Simulation summary

* SnGe2Te2Se (space group P1): SevenNet-l3i5 (machine-learned potential) volume 28.8 Å³/atom
* ordered Ge0.5Si0.5O2 (space group P2_1/c): r²SCAN volume 8.5 Å³/atom
* Mg4Cd2P2I5Cl (space group I4/mmm): GGA-PBE volume 27.9 Å³/atom
* Cd2SnGeO6 (space group R3): MACE-MPA-0 (machine-learned potential) volume 11.8 Å³/atom
* AgCuAl4 (space group Cmme): EAM (force field) (remark: doubtful: it relaxed to a cell whose proportions differ from the given one's by over 8%) volume 17.2 Å³/atom
* InGaNAs (space group P3m1): PET-OMat-S (machine-learned potential) volume 19.5 Å³/atom
* MnFe (space group Pm-3m): MEAM (force field) volume 12.0 Å³/atom
* GaAlS3 (space group C2/m): GGA-PBEsol volume 18.6 Å³/atom